Simulation summary

Crystal  Symmetry  Case  Method  Remark  Result
HfSiO4  No. 141  Hf-site Ti next to H at an interstitial site (Ti_Hf–H_i), charge +1, atom: Ti with 8 O at 1.91 to 2.33 Å, part of the defect  r²SCAN ΔSCF  such values missed their lab check, which had only other elements  Ti 2p XPS chemical shift vs. Ti on the Hf site (q = 0) 0.35 eV; initial-state Ti 2p binding-energy shift with respect to the Ti_Hf defect with charge 0 0.36 eV; final-state relaxation contribution to the Ti 2p BE shift (reference: Ti on the Hf sublattice at charge 0) -0.01 eV
monoclinic ZrO2  P21/c  Ge on Zr's site next to Ti on Zr's site, charge -2, atom: Ti with 7 O at 1.85 to 2.37 Å, part of the defect  r²SCAN ΔSCF  such values missed their lab check, which had only other elements; less sure, as charge may have moved towards the hole  Ti 2p XPS chemical shift vs. Ti on the Zr site (q = 0) -1.10 eV; final-state relaxation contribution to the Ti 2p BE shift (reference: Ti on the Zr sublattice at charge 0) -0.46 eV
beta-Ga2O3  No. 12  Ga-site Al next to Ga-site Ti (Al_Ga–Ti_Ga), charge +1, on the Ga site with 6 O at 1.94 to 2.07 Å, atom: Ti with 6 O at 1.88 to 2.11 Å, part of the defect  PBEsol ΔSCF on r²SCAN geometries  such values missed their lab check, which had only other elements; less sure, as charge may have moved towards the hole  Ti 2p XPS chemical shift vs. Ti on the Ga site (q = +1) 0.02 eV
amorphous HfO2/amorphous SiO2 stack sandwiched between TiN(001) electrodes with 1.7 additional oxygen atoms/nm²  -  Ti atom (bonded to 6 N at 2.05 to 2.13 Å; 3.1 Å from the defect's centre; 2.1 Å into the electrode from the electrode's outer plane against the amorphous HfO2) at interstitial H (1.0 Å outside the electrode's outer plane against the amorphous HfO2) in a stack  r²SCAN ΔSCF  atoms' shifts narrowly missed their lab check; one small model of the interface; the stack has a lower, rebuilt form  Ti 2p core-level shift relative to the same atom in the defect-free structure 0.08 eV
TiN(111)/Hf0.5Zr0.5O2 (orthorhombic)/TiN(111) + 5.6 O/nm²  -  Ti atom (bonded to 5 N at 2.04 to 2.15 Å and 1 O at 2.23 Å; bonded to the added O; 2.3 Å into the electrode from the electrode's outer plane that the polarization points towards) at O on N's site (3.5 Å into the electrode from the electrode's outer plane that the polarization points towards) in a stack  LAK ΔSCF on r²SCAN geometries  atoms' shifts narrowly missed their lab check; one small model of the interface; the oxide has a head-to-head domain wall  Ti 2p core-level shift relative to the same atom in the defect-free structure -0.08 eV